Interstitial C in monoclinic hafnium oxide was studied in HSE06 (remark: a lower state may be missing; a charge may not be stable; this method missed its lab check on levels), where its no-phonon line energy for hole trapping by the defect in charge state +1 equals 3.56 eV, its relaxation energy E_rel (hole capture, initial charge +1) equals 1.73 eV, its mean energy of the phonons coupled to hole capture by a centre of charge +1 equals 84 meV, its HR factor S, lower limit (h⁺ capture, charge state +1) equals 20.6, its ΔEb (classical, nonradiative hole capture, q = +1) equals 0.48 eV and its luminescence peak if a centre of charge +1 captures a hole radiatively equals 1.83 eV.
an O vacancy holding two H in amorphous In-Ga-Zn oxide (In:Ga:Zn = 4:1:1) was studied in HISS (remark: a learned potential made the glass; not checked against measurements), where its std. dev. of the charge-state transition level ε(+2/0) over sites equals 0.28 eV and its standard deviation of the (+2/0) charge transition level over sites, after any downhill hop in each charge state equals 0.26 eV.
Within PBEsol, the band of the symmetric Si-H stretch of SiH3 bonded to Ge (one mode per cell) at the reacting site after the step Si2H6(g) → SiH3* + SiH3* (at the two atoms of one dimer (bare Si and bare Ge)) on (001) face of silicon (2×1 structure, rest of the surface covered with H) (2.4 nm² cell) (remark: not checked against measurements; the product may have lower forms; rough, from few k-points) is found to have an infrared intensity per cell, sum of the two in-plane polarizations of 31 km/mol.
A Ga atom (with a share of the trapped electrons; neighbours O at 1.89, 1.90 and 1.93 Å; nearest metal Zn at 2.42 Å; 3.73 Å from the defect) at interstitial H (charge -1; as a hydroxyl; nearest metals Zn at 2.4 Å, Zn at 2.6 Å, In at 2.8 Å, Zn at 3.2 Å and In at 3.3 Å) in amorphous InGaZnO4 of low density (5.53 g/cm³) was studied in r2SCAN (remark: such values missed their lab check; a learned potential made the glass; metals trap two of the electrons, and in HSE06 such forms are almost never as stable as charge +1), where its NQCC C_Q for Ga-71 equals -22.4 MHz and its EFG asymmetry parameter η equals 0.20.
SiHF_ads → SiF_ads + H_ads on silicon-terminated TaSi2(10-12) was studied in rev-vdW-DF2 (remark: this method missed its lab check; the surface itself rearranges), where its activation barrier relative to the adsorbed reactant equals 0.12 eV.
Vanadium (V, which isn't a vacancy) on Al's site in B2 NiAl (space group Pm-3m) was studied in r2SCAN (remark: not checked against measurements), where its Ω_rel equals 1.0 Å³, its dE_f/dε for biaxial strain in the (001) plane, tension positive equals -8 meV/% and its slope of defect formation energy vs. axial tensile strain, uniaxial stress in the [100] direction equals -2 meV/%.
The Zn vacancy next to a Mg dopant on a Zn site in wurtzite zinc oxide (space group P63mc, hexagonal) (charge -1, spin 1/2, about Cs symmetry, nucleus: Zn with 4 O at 1.96 to 1.98 Å, 3.55 Å from the atom with the most spin) was studied in DD-PBE0 on HSE06 geometries, where its quadrupole coupling constant of ⁶⁷Zn equals -1.99 MHz and its atomic spin population (Voronoi partitioning) equals -0.001 electrons.
Within r2SCAN+rVV10, a neutral O atom on C's site in H-terminated 4H-SiC(000-1) (0.98 nm² cell) (remark: a state is metallic, and so sensitive to the k-mesh) is found to have a mean length of the O atom's bonds to the host (in the top atomic layer, without that site's H) of 1.86 Å.
A surface Mg atom (bonded to 5 O, and to O of the adsorbate; 1.1 Å below the adsorbate-free surface's top heavy atom; one of 3 alike) beside reacted atomic O (turned into HO2 (with OH from the slab, on Mg)) on MgO with a hydroxylated (111) face carrying bridging OH at an areal density of 13.1 nm⁻² (coverage 1.09 per nm²) was studied in PBEsol ΔSCF on r2SCAN+rVV10 geometries (remark: its calibration, in a metal, may not carry over; other products may be lower), where its EB(Mg 2p3/2) (adsorbate-free surface E_vac = 0, calibrated to one experimental line) equals 51.44 eV.
The reaction Al* + N2H4(g) → Al(N2H4)* at a top Al atom (originally bonded to 5 F) on 5-fold site of α-AlF3(01-12) (1.92 nm² cell) was studied in HSE06-D3(BJ)//r2SCAN+rVV10 (remark: not checked against measurements), where its reaction energy of ligand uptake equals -2.43 eV.
Within transition-state theory on HSE06-D3(BJ)//r2SCAN+rVV10, the reaction H* + H* → H2(g) (recombinative desorption) at the two atoms of one dimer (Si-H and Si-H) on otherwise clean Si(001)-2×1, with one C atom in the nearest like top site that isn't bonded to the site (2.36 nm² cell) (remark: r2SCAN+rVV10 missed its lab check on barriers) is found to have a log k (base 10, s⁻¹), 400 °C of -4.2, a log k (base 10, s⁻¹), 600 °C of -0.1, a log k (base 10, s⁻¹), 800 °C of 2.4 and a log k (base 10, s⁻¹), 1000 °C of 4.2.
Within LAK on r2SCAN geometries, an O atom (bonded to 1 In and 2 Zn; 2.60 Å from the defect) at interstitial H (charge -1; as H on metal; nearest metals Zn at 1.6 Å, In at 1.9 Å, Zn at 2.7 Å, Zn at 2.8 Å and Zn at 2.8 Å) in indium zinc oxide (amorphous, 1 In per 2 Zn) (remark: such values missed their lab check; a learned potential made the glass; the structure isn't a minimum in HSE06; usually not the lowest form at this charge) is found to have a C_Q(¹⁷O) of 3.07 MHz.
CH3C(O)CHC(CH2)O(ads) → CH2C(O)CHC(CH2)O(ads) + H(ads) on the Ru(10-15) surface was studied in r2SCAN+rVV10//rev-vdW-DF2 (remark: not checked against measurements), where its ΔE of reaction with adsorbates at infinite separation equals -0.79 eV.
Within collision-limit rate theory on CCSD(T)//ωB97X-D3(BJ), the metathesis reaction ScBr3 + AlH3 → ScHBr2 + AlH2Br in the gas phase (remark: not checked against measurements; no saddle was found, and the real rate may be far lower; the pair may be trapped as a complex) is found to have a log10 of an upper limit on the rate constant (cm³ molecule⁻¹ s⁻¹) at 100 °C in the high-pressure limit of -17.0, a log10 of an upper limit on the rate constant (cm³ molecule⁻¹ s⁻¹) at 200 °C in the high-pressure limit of -15.0, a log10 of an upper limit on the rate constant (cm³ molecule⁻¹ s⁻¹) at 300 °C in the high-pressure limit of -13.6 and a log10 of an upper limit on the rate constant (cm³ molecule⁻¹ s⁻¹) at 400 °C in the high-pressure limit of -12.7.
antipolar orthorhombic (Pbca) ZrO2 with Ga on 6.25% of the cation sites and compensating vacancies on 1.56% of the O sites (stress-free, one quasi-random Zr30Ga2O63 cell) was studied in r2SCAN+rVV10, where its effective coordination number around Ga equals 5.0, its d_mean(Ga), bond length equals 1.983 Å, its effective coordination number around Zr equals 6.7, its d_mean(Zr), bond length equals 2.145 Å, its effective coordination number around O equals 3.4 and its d_mean(O), bond length equals 2.133 Å.
the gas-phase dissociation AlMe2(NHtBu)⁺ → AlMe(NHtBu)⁺ + CH3 was studied in ωB97M-V//ωB97X-D3(BJ) (remark: not checked against measurements), where its E_diss at 0 K equals 1.42 eV.
Within ωB97M-V//ωB97X-D3(BJ), the gas-phase dissociation ReO2(OMe)⁻ → ReO(OMe)⁻ + O (remark: not checked against measurements) is found to have an E_diss at 0 K of 6.84 eV.
Within ωB97M-V/SMD//B3LYP-D4 with 12 explicit outer waters plus a DLPNO-CCSD(T) correction found without them, the reaction [ZrF(H2O)7]³⁺ + F⁻ ⇌ [ZrF2(H2O)6]²⁺ + H2O in aqueous solution (remark: the same calculation in ωB97M-V/SMD missed its lab check; the method's mean absolute error on like measurements is 2.3 log units) is found to have a log10 of the association constant at 25 °C of 11.0.
the Σ13 (510)[001] symmetric tilt grain boundary in CsCl-type IrAl was studied in PBEsol + Landauer transport (remark: the same calculation in r2SCAN missed its lab check on pure metals' clean boundaries; the boundary changed form in its last relaxation), where its area-specific resistance equals 6.22 fΩ m², its mean reflection coefficient for electrons equals 67.8 % and its Landauer conductance per unit cross-sectional area equals 0.1090 ×10¹⁵ S/m².
Within transition-state theory on optB88-vdW//r2SCAN+rVV10, the reaction MoCl5 → MoCl5* (between the inhibitors) at a full inhibitor layer of C6H6 (bound by C6H6 → C6H5* + ½ H2; 2.7 per nm²) on bare W(110) slab (1.48 nm² cell, gas at 10 Pa) (remark: not checked against measurements; each molecule is taken to wait as the bound ion; from a constrained structure, not a true saddle; the adsorbed precursor is ionized, so this holds only at about one per cell; the inhibitors move aside, over an unknown barrier; the top may be a constrained point on the way into the layer; with estimated vibrations) is found to have a decadic logarithm of the rate coefficient in s⁻¹ for reaction out of the adsorbed state at 400 °C of -0.7.
Within r2SCAN, substitutional vanadium in aluminum (Al) (space group Fm-3m, cubic) (remark: it's magnetic in only some functionals) is found to have a relaxation volume in a 216-site supercell of -3.1 Å³, a d_min(defect–Al) of 2.78 Å and a m_loc(V defect), sign relative to the total moment of the cell of 1.60 Bohr magnetons.
PdSrAs (space group P63/mmc, hexagonal) (r2SCAN structure) was studied in HSE06, where its ballistic conductance per unit area across the (0001) plane equals 0.0516 ×10¹⁵ S/m², its ballistic conductance per unit area across the (10-10) plane equals 0.485 ×10¹⁵ S/m², its ballistic conductance per unit area across the (11-20) plane equals 0.500 ×10¹⁵ S/m² and its ballistic conductance per unit area across the (10-11) plane equals 0.448 ×10¹⁵ S/m².
The reaction MoO2Cl2 → MoO2Cl* + Cl* at a full inhibitor layer of 2,2,6,6-tetramethyl-3,5-heptanedione (enol) (bound by Hthd → C11H19O2* + ½ H2; 1.3 per nm²) on bare Mo(110) slab (1.54 nm² cell, gas at 10 Pa) was studied in transition-state theory on optB88-vdW//r2SCAN+rVV10 (remark: not checked against measurements; an upper limit; with estimated vibrations), where its log10 of net reaction events per site per second at 250 °C, disregarding competing reactions equals 4.2, its log10 of net reaction events per site per second at 400 °C, disregarding competing reactions equals 4.2 and its log10 of net reaction events per site per second at 550 °C, disregarding competing reactions equals 4.1.
A C dopant on a N site in boron nitride (BN) (space group F-43m, cubic) (charge -1) was studied in r2SCAN, where its average Bader charge of 4 B atoms 1.6 Å from the defect center equals 2.09 e and its average Bader charge of 12 N atoms 2.6 Å from the defect center equals -2.20 e.
Within r2SCAN+rVV10, a shorted FeCAP made of (001)-oriented Pca21 Hf0.5Zr0.5O2 and Mo(110) electrodes (8 cation planes thick, ordered alloy, bcc Mo strained to fit the film, abrupt single-domain model, polarization counted from cubic fluorite, with Al in place of all the outermost cations and 1/2 O removed for each outermost cation at its top interface, polarized away from the top interface) (remark: not checked against measurements) is found to have an out-of-plane polarization ratio P_mid-film/P_bulk of 77 %.
Within LAK on r2SCAN geometries, an O atom (bonded to 2 Ga and 1 Zn; 2.98 Å from the defect) at an O vacancy (charge 0; the missing O was bonded to 1 Ga and 3 Zn; nearest metals Zn at 1.5 Å, Ga at 1.5 Å, Zn at 2.0 Å, Zn at 2.3 Å and Zn at 3.4 Å) in amorphous In-Ga-Zn oxide (In:Ga:Zn = 1:3:6) (remark: such values missed their lab check; a learned potential made the glass) is found to have a C_Q(¹⁷O) of 4.67 MHz.
Within PBEsol, the band of the O-H stretch of hydrogen-bonded OH bonded to two Al (the higher in wavenumber of 2 such; 2 modes per cell) at the reacting site after the step O-H* + O-MoF5* → (O)2MoF4* + HF (earlier: MoF6 binds at O-H and loses F as HF) on hydroxyl-terminated α-Al2O3(0001) (15.3 μ-OH/nm²) (1.4 nm² cell) (remark: the product may have lower forms) is found to have a mean length of the bonds involved in the stretch of 0.984 Å.
Within transition-state theory on optB88-vdW//r2SCAN+rVV10, HfCl4 adsorbed on a full inhibitor layer of 1,3-diisopropylimidazol-2-ylidene (bound by IiPr + H* → C9H17N2*; 0.7 per nm²) on a-SiO2 slab with 4.1 surface OH per nm² (1.45 nm² cell) (remark: not checked against measurements; one patch of a glass that a learned potential made; the slab has a lower form; with estimated vibrations) is found to have an Ea(molecular desorption, 250 °C) in the Arrhenius rate law of 2.37 eV, a 150 °C rate constant for desorption as the intact molecule, as log10(k/s⁻¹) of -10.3, a 250 °C rate constant for desorption as the intact molecule, as log10(k/s⁻¹) of -4.9 and a 350 °C rate constant for desorption as the intact molecule, as log10(k/s⁻¹) of -1.2.
the metathesis reaction ReF6 + Si2H6 → ReHF5 + SiH3SiH2F in the gas phase was studied in ωB97X-D3(BJ), where its ΔS‡(298 K, 1 bar) relative to separated reactants on the doublet surface equals -159.5 J/(mol K) and its vibrational zero-point component of Δ‡H on the doublet PES referenced to the separated reactants equals 11.0 kJ mol⁻¹.
H2 adsorbed on amorphous Si3N4 with 4.3 NH2 and 4.3 NH per nm², carrying the product of Mo(PhEt)2 → Mo(PhEt)* + PhEt (1.16 nm² cell) was studied in r2SCAN+rVV10 (remark: not checked against measurements; one patch of a glass that a learned potential made; the precursor's own reaction is doubtful; the slab has a lower form), where its molecular ΔE_ads (negative for binding) equals -0.12 eV.
TiO2:Mg,Ta (rutile, 2 Mg_Ti + 4 Ta_Ti in 12 f.u.) (lowest arrangement found, stress-free, space group Cmmm) was studied in r2SCAN+rVV10 (remark: not checked against measurements), where its O-projected weight of the valence band edge equals 0.99, its Ti-projected weight of the conduction band edge equals 0.77, its Ta-projected weight of the conduction band edge equals 0.18 and its O-projected weight of the conduction band edge equals 0.05.
Within transition-state theory on optB88-vdW//r2SCAN+rVV10, the reaction [C4H9O3P]H* + MoOCl4 → [C4H9O3P]MoOCl3* + HCl at a full inhibitor layer of butylphosphonic acid (bound by BuPO3H2 → PC4H10O3* + ½ H2; 5.6 per nm²) on bare TiN(100) (1.78 nm² cell, gas at 10 Pa) (remark: not checked against measurements; each molecule is taken to wait as the bound ion; from a constrained structure, not a true saddle; its electronic state is in doubt; the adsorbed precursor is ionized, so this holds only at about one per cell; the final products' energy is unknown; with estimated vibrations) is found to have a log10 of net reaction events per site per second at 250 °C, disregarding competing reactions of -51.3, a log10 of net reaction events per site per second at 400 °C, disregarding competing reactions of -40.1 and a log10 of net reaction events per site per second at 550 °C, disregarding competing reactions of -33.1.